According to PW91, MgZr2O5 (Cmcm, No. 63) (remark: doubtful: it includes the strain energy of another functional's geometry) has a formation energy of -3.35 eV atom⁻¹.
According to PBEsol, an Y2In(10-10) slab (P63/mmc, No. 194) (film thickness 18.5 Å) has an avg. NN distance r_NN of 3.118 Å, a slab thickness between the outermost nuclei of 16.86 Å and a shortest interatomic distance of 2.969 Å.
At the SevenNet-l3i5 (machine-learned potential) level, a TaNiAl2(100) slab (I-4m2, No. 119) (film thickness 5.6 Å) shows a specific surface energy of 1.89 J m⁻².
At the PBEsol level, an In2GaSb3(010) slab (Imm2, No. 44) (film thickness 20.3 Å) shows an electron affinity (EA) of 4.23 eV.
At the PBE level, a VMoN2(11-20) slab (P63/mmc, No. 194) (film thickness 6.9 Å) shows a calculated bandgap of 0.00 eV.
At the r²SCAN level, the (100) surface of PtPdSi (I-4m2) (12.1 Å film) shows a work function φ of 5.03 eV.
According to PBE, an ordered AlP0.6As0.4(11-20) slab (R3m, No. 160) (film thickness 3.9 Å) has a calculated direct band gap of 2.217 eV.
According to rSCAN, a zinc germanium dinitride(11-20) slab (R3m, No. 160) (film thickness 9.7 Å) (remark: doubtful: it includes the strain energy of another functional's geometry) has a specific surface energy of 1.30 J m⁻².
At the PET-OMAD-S (machine-learned potential) level, In2Al2P3Sb (Amm2) shows a G_H of 29.66 GPa, an isotropic Young's modulus in the Voigt–Reuss–Hill (VRH) scheme of 77.10 GPa, a ν_VRH of 0.300, an empirically predicted hardness H_V of 4.478 GPa, an aggregate compressional wave velocity V_P of 4.987 km s⁻¹ and a transverse sound velocity v_t of the polycrystalline aggregate of 2.667 km s⁻¹.
At the PET-MAD-S 1.6 (machine-learned potential) level, a GaTaC2(11-20) slab (R3m, No. 160) (film thickness 3.4 Å) shows a specific surface energy of 1.90 J m⁻².
According to AM05, a neutral Te vacancy defect in PtSeTe (P3m1, No. 156) (relative to the pure elements, supercell of 27 atoms) (remark: doubtful: it includes the strain energy of another functional's geometry) has an E_f of 2.44 eV.
According to r²SCAN, ordered Cd0.5Zn0.5O (P3m1, No. 156) has an a-axis lattice constant of 3.390 Å and a c of 5.649 Å.
According to PBEsol, a PdNi(10-10) slab (R-3m, No. 166) (film thickness 6.1 Å) has an avg. NN distance r_NN of 2.461 Å, a slab thickness between the outermost nuclei of 4.944 Å and a shortest interatomic distance of 2.364 Å.
According to PBEsol, a hexagonal close-packed nickel(10-10) slab (film thickness 16.9 Å) has a net spin moment of 0.65 μB/atom.
According to optB88-vdW, Ag on the Mg site in ordered Mg0.5Cd0.5Sc2Al (R-3m, No. 166) (1 out of 4) (remark: doubtful: it includes the strain energy of another functional's geometry) has a substitutional energy of -0.29 eV.
At the PET-OMat-S (machine-learned potential) level, ordered PdTe0.75S1.25 (R3, No. 146) shows a G_H of 18.92 GPa, an isotropic Young's modulus in the Voigt–Reuss–Hill (VRH) scheme of 52.61 GPa and a highest Γ-point phonon frequency of the simulation cell of 272.5 cm⁻¹.